Relaxed structures from a DFT study of the aqueous cleavage of the Si-C bond of Si(OH)3-CH2F (a cluster model of a low-k film, as made or after a plasma) by HF; 3 further explicit waters

They can include metastable forms and fragments. Learned potentials proposed many of the starting structures.

The reactants' complex (1 C, 2 F, 12 H, 6 O and 1 Si atoms, singlet), relaxed in B3LYP-D4 in a continuum of water:
22
pbc="F F F"
O 0.858 -1.515 0.845
Si -0.633 -1.274 0.227
O -1.412 0.026 0.817
O -0.555 -1.065 -1.418
C -1.679 -2.773 0.648
F -1.209 -3.913 -0.064
F 2.81 0.059 -0.025
O -0.053 2.192 1.75
O 1.627 2.069 -0.402
O -0.107 1.508 -2.352
H 1.617 -0.965 0.53
H -0.922 0.808 1.172
H 0.286 1.483 -3.238
H -2.735 -2.624 0.37
H -1.637 -3.017 1.722
H -0.069 -1.719 -1.944
H 0.377 2.056 2.61
H -0.589 2.995 1.857
H 1.046 2.198 0.39
H 1 1.908 -1.166
H -0.301 0.569 -2.126
H 2.279 0.993 -0.205

The products' complex (1 C, 2 F, 12 H, 6 O and 1 Si atoms, singlet), relaxed in B3LYP-D4 in a continuum of water:
22
pbc="F F F"
O 1.627 1.845 1.71
Si 1.369 1.89 0.099
O -0.14 2.292 -0.339
O 1.905 0.529 -0.586
C 0.455 -1.723 1.606
F -0.013 -0.506 2.174
F 2.264 3.138 -0.383
O -1.835 -1.115 -1.691
O 0.611 -0.429 -2.671
O -2.057 0.576 0.498
H 1.237 1.093 2.187
H -0.892 1.709 -0.058
H 1.437 0.16 -1.393
H 1.551 -1.716 1.663
H 0.029 -2.547 2.193
H -0.275 -0.73 -2.339
H -1.971 -0.562 -0.888
H -1.874 -2.03 -1.376
H 0.114 -1.756 0.564
H 1.028 -1.221 -3.045
H -1.653 0.18 1.291
H -2.917 0.924 0.784

An intermediate (1 C, 2 F, 12 H, 6 O and 1 Si atoms, singlet), relaxed in B3LYP-D4 in a continuum of water:
22
pbc="F F F"
O -0.115 0.642 1.062
Si 0.491 -0.974 0.63
O -0.939 -1.343 -0.196
O 1.721 -0.217 -0.249
C 0.669 -1.533 2.441
F 0.109 -0.631 3.399
F 1.163 -2.536 0.202
O 1.481 2.046 -1.757
O -2.307 0.375 -1.8
O -0.869 2.212 -0.669
H -0.57 1.559 0.148
H -0.934 -2.23 -0.586
H 1.644 1.206 -1.255
H 1.73 -1.658 2.71
H 0.165 -2.499 2.597
H 2.307 -0.849 -0.69
H 1.507 1.797 -2.694
H -0.015 2.272 -1.214
H -3.248 0.376 -1.564
H -1.887 -0.314 -1.221
H -1.505 1.622 -1.197
H -0.597 0.679 1.902

An intermediate (1 C, 2 F, 12 H, 6 O and 1 Si atoms, singlet), relaxed in B3LYP-D4 in a continuum of water:
22
pbc="F F F"
O 0.35 0.785 0.538
Si 1.076 -0.848 -0.047
O -0.41 -1.192 -0.757
O 2.172 0.093 -0.879
C 1.382 -1.425 1.733
F 0.917 -0.572 2.767
F 1.773 -2.32 -0.599
O -1.963 0.7 1.815
O -1.806 0.589 -2.326
O -0.221 2.548 -1.311
H 0.203 1.488 -0.175
H -0.442 -2.061 -1.185
H -2.397 -0.158 1.685
H 2.464 -1.561 1.892
H 0.899 -2.403 1.889
H 2.809 -0.419 -1.399
H -1.881 0.79 2.778
H 0.507 2.727 -1.927
H -2.719 0.648 -2.008
H -1.373 -0.085 -1.748
H -0.838 1.944 -1.8
H -0.502 0.733 1.065
